First-principles data

1. ZrNb2Al (space group P4/mmm): DFT-r2SCAN unit-cell parameter a 4.022 angstrom, c-axis lattice parameter 4.606 angstrom
2. TiZrSrBaO6 (space group F-43m, no. 216): DFT-PBEsol mean high-frequency relative permittivity 5.519, n_∞ (orientational average) 2.349, Δn (n_e − n_o) 0.000
3. spinel ZnGa2O4 (space group Fd-3m), C substituting for Zn, 1 in 4: DFT-r2SCAN substitutional energy 6.39 eV
4. PbSn3Ru2 (space group Fmm2, no. 42): DFT-r2SCAN S-wave velocity of the polycrystalline material 2.416 km/s, Θ_D (elastic) 294.8 K